Calculated properties

LaRu2SnP (space group P4/nmm) | r²SCAN | shortest Ru–P distance: 2.34 Å | shortest Ru–Sn distance: 2.72 Å | shortest La–Ru distance: 3.18 Å
monoclinic Tl2NaCsI4 (space group P2/m) | r2SCAN+rVV10 | ⟨V_Bader⟩(Cs): 38.5 Å^3 | ⟨V_Bader⟩(Na): 11.9 Å^3 | ⟨V_Bader⟩(Tl): 35.0 Å^3 | ⟨V_Bader⟩(I): 57.1 Å^3
cubic CuFe4Zr (space group F-43m) | r²SCAN | avg. Bader charge (Zr): 1.51 e | avg. Bader charge (Fe): -0.30 e | avg. Bader charge (Cu): -0.30 e
BaPdAu (space group P-6m2) | r²SCAN | Fermi-level density of states g(E_F) in the presence of SOC: 0.35 per eV per atom
Pd6CuSb (space group P4/mmm) | r²SCAN | reflectance at a wavelength of 450 nm: 59 % | reflectance at a wavelength of 550 nm: 62 % | reflectance at a wavelength of 633 nm: 64 % | reflectance at a wavelength of 650 nm: 64 %
tetragonal Ga2Fe2LaC (space group P4/mmm) | r²SCAN | volume per atom: 15.3 A^3/atom
orthorhombic BiBaO2I (space group Cmcm) | r²SCAN | slope of E_g versus pressure: -37.5 meV/GPa | computed volumetric deformation potential of the energy gap: 1.24 eV | computed change in the smallest direct energy gap per unit volumetric strain: -1.58 eV | bulk modulus: 32.9 GPa
AgSn2Bi (space group P4/mmm) | r2SCAN+rVV10 | 4d orbital population per Ag atom (occupied states): 9.8 | band center ε_4d − E_F of occupied Ag states: -5.17 eV | 5s orbital population per Sn atom (occupied states): 1.7 | band center ε_5s − E_F of occupied Sn states: -6.69 eV | 5p orbital population per Sn atom (occupied states): 2.5 | band center ε_5p − E_F of occupied Sn states: -3.30 eV
orthorhombic In2NbHf3 (space group Cmmm) | r²SCAN | Fermi-level density of states g(E_F) in the presence of SOC: 0.69 per eV per atom
orthorhombic MoCsSbO6 (space group Ima2) | r²SCAN | magnitude of the Mo quadrupole coupling constant: 7.26 MHz | frequency of the uppermost Mo NQR line: 2.15 MHz | EFG V_zz (Sb): -6.51 ×10²¹ V/m² | η of the EFG at Sb: 0.32 | magnitude of the Sb quadrupole coupling constant: 85.5 MHz | frequency of the uppermost Sb NQR line: 25.2 MHz
orthorhombic ZnZr6C4 (space group Cmcm) | r²SCAN | avg. Bader charge (Zr): 1.69 e | avg. Bader charge (Zn): -1.67 e | avg. Bader charge (C): -2.12 e
tetragonal Cu4YGe2 (space group P4_2/mnm) | r²SCAN | interband ε_2 at 3 eV: 11 | interband ε_2 at 5 eV: 8.7
orthorhombic AgNiLa (space group Cmcm) | r²SCAN | smallest nickel–nickel separation d_min: 2.42 Å | shortest Ni–Ag distance: 2.87 Å | shortest La–Ni distance: 2.92 Å
Dy6Co2Ga (space group Immm) | r²SCAN | elastic stiffness constant C11: 104 GPa | elastic stiffness constant C12: 34.7 GPa | elastic stiffness constant C13: 39.3 GPa | elastic stiffness constant C22: 95.1 GPa | elastic stiffness constant C23: 33.1 GPa | elastic stiffness constant C33: 97.6 GPa
orthorhombic AlScSi (space group Cmcm) | r²SCAN | lightness in the CIE L*a*b* color space: 79 | a*: -1 | CIELAB b*: 3 | CIE 1976 a,b chroma: 4
tetragonal AlGaNi4Ti2 (space group P4/mmm) | r²SCAN | optical absorption per unit volume of a small spherical particle in water between 400 and 700 nm: 10 μm²/μm³ | optical absorption per unit volume of a small spherical particle in water between 700 and 1350 nm: 7.5 μm²/μm³
triclinic Bi2K4O5 (space group P-1) | r2SCAN shifted to the HSE06 gap | threshold energy for direct absorption of 1 per micrometer: 3.83 eV | computed absorption onset energy minus bandgap: 0.15 eV | threshold energy for direct absorption of 10 per micrometer: 4.00 eV | direct absorption coefficient at 589 nm: 0.00 per μm | η_max of an ideal 0.5 μm thick solar cell (direct transitions only): 0.2 %
Pd4Au2Al (space group P1) | r²SCAN | avg. Bader charge (Pd): -0.36 e | avg. Bader charge (Au): -0.23 e | avg. Bader charge (Al): 1.90 e
trigonal As2Po (space group P-3m1) | r2SCAN+rVV10 | computed E_gap with SO coupling: 0.00 eV
Y2Ge2Bi (space group P4/mbm) | r²SCAN | real dielectric function ε_1(633 nm): 0.18 | imaginary permittivity ε″ at 633 nm: 19
tetragonal Bi2Ca4S (space group I4_1/acd) | r2SCAN+rVV10 | 6s orbital population per Bi atom (occupied states): 1.8 | occupied Bi 6s band centre relative to the VBM: -9.94 eV | 6p orbital population per Bi atom (occupied states): 4.9 | occupied Bi 6p band centre relative to the VBM: -1.36 eV | 3p orbital population per S atom (occupied states): 5.4 | occupied S 3p band centre relative to the VBM: -4.26 eV
SrCa4Zn5 (space group P4/mmm) | r²SCAN | compression modulus: 35 GPa
tetragonal Fe2NdBaO5 (space group P4/mmm) | r2SCAN+U | compression modulus: 144 GPa
hexagonal Al6Ag4Sr (space group P-6m2) | r²SCAN | free-carrier plasma energy without interband screening: 4.56 eV | smallest eigenvalue of the unscreened plasma frequency tensor: 3.96 eV | ħω of the lowest plasmon: 13.22 eV | quasi-static Q_LSPR (−ε_1/ε_2) at 633 nm: 0.60 | solar-weighted absorptance of an optically thick sample: 30 % | visible light transmittance of a 10 nm film: 21 %